NaLi2Bi (Fm-3m), (331) surface | r²SCAN | surface energy per unit area: 0.5 J/m2
SrLaMgRuO6(11-1) slab (Pc) | r²SCAN (remark: may be polar) | surface energy per unit area: 1.4 J/m2
Zr2RhAu3 (P4mm), (001) surface | r²SCAN | surface energy per unit area: 1.7 J/m2
Sr2CdAs2(010) slab (Cmc2_1) | r2SCAN+rVV10 | surface energy per unit area: 0.9 J/m2